DFT results

Within r2SCAN+U, Cu6CrO8 (Fm-3m) is found to have a cell volume per atom of 12.3 Å^3/atom.